First-principles data

A neutral Cr-on-Ti antisite (site 4 of 4) in Ti4Cr2C3N3 [P3m1] (48-atom cell) was studied in r2SCAN+rVV10, where its density of states N(E) averaged over approximately E_F ± 0.4 eV equals 0.273 states/eV per atom, its spin polarization near the Fermi level equals 7.44 %, its total spin moment m_s of the cell equals 21.68 μB and its maximum site-projected spin moment equals 2.447 μB.
Within MACE-MPA-0 (machine-learned potential), tetragonal Ba2Cu3BiO6 [No. 123] is found to have an enthalpy of formation of -1.52 eV/atom.
Within PBEsol+DMFT, orthorhombic Fe2Sn3Pb [No. 42] is found to have a largest local d moment surviving at long times in the paramagnet of 1.724 μB, a largest instantaneous d-shell magnetic moment of 2.290 μB and a quasiparticle mass renormalisation of 4.667.
Neutral V(O) (site 2 of 3) in monoclinic IrAgBi2O8 [No. 10] (24-atom host supercell) was studied in r²SCAN, where its maximum host-atom displacement equals 0.384 Å.
Within HSE, neutral V(As) (next to 3 Rh and 6 Zr) in trigonal ZrRhAs [No. 157] (27 atoms per supercell, pure elements as reference) (remark: doubtful: it includes the strain energy of another functional's geometry) is found to have a defect formation energy of 4.44 eV.
Te(As) in chalcopyrite cadmium tin arsenide [No. 122] (sublattice concentration 1/20) was studied in HSE (remark: doubtful: it includes the strain energy of another functional's geometry), where its substitutional energy equals 0.31 eV.
Within rMS-RPBEl, the (11-20) surface of In3Al2N2P3 [R3m] (7.6 Å film) is found to have a theoretical direct gap E_g,dir of 1.091 eV.
Within r2SCAN-L, VW3C4 [Fmm2] is found to have a density of states N(E) averaged over approximately E_F ± 0.4 eV of 0.463 states/eV per atom.